First-principles data

Calculations on the gas-phase reaction In(dmamp) → In + dmamp (dmamp: 1-dimethylamino-2-methyl-2-propoxo) with ωB97M-V//PBE0-D3(BJ) (remark: not checked against measurements; spin-orbit coupling is treated only roughly) yield a reaction enthalpy for bond cleavage at 298 K of 366.9 kJ/mol, a ΔG$_{rxn}$ at 298 K and 1 bar of 325 kJ/mol, a ΔG$_{rxn}$ at 500 K and 1 bar of 296 kJ/mol and a ΔG$_{rxn}$ at 700 K and 1 bar of 266 kJ/mol.
Calculations on the gas-phase reaction GaHI2 → GaI2 + H with CCSD(T)//PBE0-D3(BJ) (remark: not checked against measurements) yield a reaction enthalpy for bond cleavage at 298 K of 306.5 kJ/mol.
With PBE0-D3(BJ), we obtain for the gas-phase reaction Ca(OEt)2 → Ca(OEt) + OEt (remark: not checked against measurements) a reaction enthalpy for bond cleavage at 298 K of 372.7 kJ/mol and a ΔrS(298 K, 1 bar) of 154 J/(mol K).
Calculations on the gas-phase reaction NbCl5(PH3) → NbCl5 + PH3 with ωB97M-V//PBE0-D3(BJ) (remark: not checked against measurements) yield a reaction enthalpy for bond cleavage at 298 K of 54.6 kJ/mol, a ΔG$_{rxn}$ at 298 K and 1 bar of 10 kJ/mol, a ΔG$_{rxn}$ at 500 K and 1 bar of -21 kJ/mol and a ΔG$_{rxn}$ at 700 K and 1 bar of -52 kJ/mol.
With r²SCAN-D4//PBE0-D3(BJ), we obtain for the gas-phase reaction Ru(C6H6)(C4H6) → Ru(C4H6) + C6H6 (C4H6: butadiene) (remark: not checked against measurements) a reaction enthalpy for bond cleavage at 298 K of 305.0 kJ/mol.
Calculations on the gas-phase reaction MgClBr → MgCl + Br with PBE0-D3(BJ) (remark: not checked against measurements) yield a reaction enthalpy for bond cleavage at 298 K of 388.9 kJ/mol and a ΔrS(298 K, 1 bar) of 122 J/(mol K).
With CCSD(T)//PBE0-D3(BJ), we obtain for the gas-phase reaction Hf(iPr)Cl3 → HfCl3 + iPr (remark: not checked against measurements) a reaction enthalpy for bond cleavage at 298 K of 289.8 kJ/mol.
With ωB97M(2)//PBE0-D3(BJ), we obtain for the gas-phase reaction Rh(allyl)(chd) → Rh(chd) + allyl (chd: 1,3-cyclohexadiene) (remark: not checked against measurements; a structure keeps a stray imaginary mode) a reaction enthalpy for bond cleavage at 298 K of 375.7 kJ/mol.
With r²SCAN-D4//PBE0-D3(BJ), we obtain for the gas-phase reaction LaCl3(CO) → LaCl3 + CO (remark: not checked against measurements) a reaction enthalpy for bond cleavage at 298 K of 44.5 kJ/mol.
Calculations on the gas-phase reaction SnCl(OiPr)3 → SnCl(OiPr)2 + OiPr with ωB97M-V//PBE0-D3(BJ) (remark: not checked against measurements) yield a reaction enthalpy for bond cleavage at 298 K of 320.2 kJ/mol, a ΔG$_{rxn}$ at 298 K and 1 bar of 257 kJ/mol, a ΔG$_{rxn}$ at 500 K and 1 bar of 212 kJ/mol and a ΔG$_{rxn}$ at 700 K and 1 bar of 167 kJ/mol.
Calculations on the gas-phase reaction GeMe3F → GeMe2F + Me with ωB97M-V//PBE0-D3(BJ) yield a reaction enthalpy for bond cleavage at 298 K of 340.3 kJ/mol, a ΔG$_{rxn}$ at 298 K and 1 bar of 290 kJ/mol, a ΔG$_{rxn}$ at 500 K and 1 bar of 255 kJ/mol and a ΔG$_{rxn}$ at 700 K and 1 bar of 220 kJ/mol.
With ωB97M-V//PBE0-D3(BJ), we obtain for the gas-phase reaction Si(NEt2)(OMe)3 → Si(OMe)3 + NEt2 (remark: not checked against measurements) a reaction enthalpy for bond cleavage at 298 K of 431.6 kJ/mol, a ΔG$_{rxn}$ at 298 K and 1 bar of 371 kJ/mol, a ΔG$_{rxn}$ at 500 K and 1 bar of 329 kJ/mol and a ΔG$_{rxn}$ at 700 K and 1 bar of 288 kJ/mol.
Calculations on the gas-phase reaction Zr(NHMe)4 → Zr(NHMe)3 + NHMe with ωB97M(2)//PBE0-D3(BJ) (remark: not checked against measurements) yield a reaction enthalpy for bond cleavage at 298 K of 384.0 kJ/mol.
Calculations on the gas-phase reaction AsH2Me → AsH2 + Me with r²SCAN-D4//PBE0-D3(BJ) yield a reaction enthalpy for bond cleavage at 298 K of 243.1 kJ/mol.
Calculations on the gas-phase reaction SiMe3(NMe2) → SiMe3 + NMe2 with PBE0-D3(BJ) (remark: not checked against measurements) yield a reaction enthalpy for bond cleavage at 298 K of 374.0 kJ/mol and a ΔrS(298 K, 1 bar) of 185 J/(mol K).
With PBE0-D3(BJ), we obtain for the gas-phase reaction Cu(OAc)2 → Cu(OAc) + OAc (remark: not checked against measurements) a reaction enthalpy for bond cleavage at 298 K of 350.8 kJ/mol and a ΔrS(298 K, 1 bar) of 192 J/(mol K).
Calculations on the gas-phase reaction WPhF5 → WF5 + Ph with ωB97M(2)//PBE0-D3(BJ) (remark: not checked against measurements) yield a reaction enthalpy for bond cleavage at 298 K of 249.9 kJ/mol.
With ωB97M-V//PBE0-D3(BJ), we obtain for the gas-phase reaction V(NtBu)(NEtMe)3 → V(NtBu)(NEtMe)2 + NEtMe (remark: not checked against measurements) a reaction enthalpy for bond cleavage at 298 K of 269.5 kJ/mol, a ΔG$_{rxn}$ at 298 K and 1 bar of 205 kJ/mol, a ΔG$_{rxn}$ at 500 K and 1 bar of 160 kJ/mol and a ΔG$_{rxn}$ at 700 K and 1 bar of 116 kJ/mol.
With r²SCAN-D4//PBE0-D3(BJ), we obtain for the gas-phase reaction Ga(NMe2)3 → Ga(NMe2)2 + NMe2 (remark: not checked against measurements) a reaction enthalpy for bond cleavage at 298 K of 276.2 kJ/mol.
Calculations on the gas-phase reaction GeCl2(OH)2 → GeCl2(OH) + OH with r²SCAN-D4//PBE0-D3(BJ) (remark: not checked against measurements) yield a reaction enthalpy for bond cleavage at 298 K of 397.5 kJ/mol.
With r²SCAN-D4//PBE0-D3(BJ), we obtain for the gas-phase reaction CH2Br2 → CHBr2 + H a reaction enthalpy for bond cleavage at 298 K of 383.8 kJ/mol.
With PBE0-D3(BJ), we obtain for the gas-phase reaction Ca(acac)2 → Ca(acac) + acac (acac: acetylacetonato) (remark: not checked against measurements) a reaction enthalpy for bond cleavage at 298 K of 503.1 kJ/mol and a ΔrS(298 K, 1 bar) of 202 J/(mol K).
Calculations on the gas-phase reaction HfBr(OMe)3 → HfBr(OMe)2 + OMe with ωB97M-V//PBE0-D3(BJ) (remark: not checked against measurements) yield a reaction enthalpy for bond cleavage at 298 K of 491.3 kJ/mol, a ΔG$_{rxn}$ at 298 K and 1 bar of 437 kJ/mol, a ΔG$_{rxn}$ at 500 K and 1 bar of 398 kJ/mol and a ΔG$_{rxn}$ at 700 K and 1 bar of 358 kJ/mol.
Calculations on the gas-phase reaction Si(NMe2)3(OtBu) → Si(NMe2)2(OtBu) + NMe2 with ωB97M(2)//PBE0-D3(BJ) (remark: not checked against measurements) yield a reaction enthalpy for bond cleavage at 298 K of 422.8 kJ/mol.
With CCSD(T)//PBE0-D3(BJ), we obtain for the gas-phase reaction Cr(CO)5(NMe3) → Cr(CO)5 + NMe3 (remark: the program warned about an electronic state) a reaction enthalpy for bond cleavage at 298 K of 143.6 kJ/mol.
Calculations on the gas-phase reaction SbPh3 → SbPh2 + Ph with CCSD(T)//PBE0-D3(BJ) (remark: not checked against measurements) yield a reaction enthalpy for bond cleavage at 298 K of 292.4 kJ/mol.
Calculations on the gas-phase reaction Rh(iPr-amd)(C2H4)2 → Rh(iPr-amd)(C2H4) + C2H4 (iPr-amd: N,N'-diisopropylacetamidinato) with ωB97M(2)//PBE0-D3(BJ) (remark: not checked against measurements) yield a reaction enthalpy for bond cleavage at 298 K of 162.9 kJ/mol.
Calculations on the gas-phase reaction Ta(NtBu)Br3 → Ta(NtBu)Br2 + Br with r²SCAN-D4//PBE0-D3(BJ) yield a reaction enthalpy for bond cleavage at 298 K of 412.4 kJ/mol.
Calculations on the gas-phase reaction Cu(nacnac)(NCMe) → Cu(nacnac) + MeCN (NCMe: acetonitrile, nacnac: N,N'-dimethyl-2,4-pentanediiminato) with PBE0-D3(BJ) (remark: this method missed its lab check) yield a reaction enthalpy for bond cleavage at 298 K of 86.1 kJ/mol and a ΔrS(298 K, 1 bar) of 128 J/(mol K).
Calculations on the gas-phase reaction SiMe3(OiPr) → SiMe3 + OiPr with PBE0-D3(BJ) (remark: not checked against measurements) yield a reaction enthalpy for bond cleavage at 298 K of 468.1 kJ/mol and a ΔrS(298 K, 1 bar) of 184 J/(mol K).
With r²SCAN-D4//PBE0-D3(BJ), we obtain for the gas-phase reaction CHI3 → CI3 + H a reaction enthalpy for bond cleavage at 298 K of 358.1 kJ/mol.
Calculations on the gas-phase reaction RhCp(CO)(SMe2) → RhCp(SMe2) + CO with r²SCAN-D4//PBE0-D3(BJ) (remark: not checked against measurements; a ground state's spin is unsure) yield a reaction enthalpy for bond cleavage at 298 K of 262.3 kJ/mol.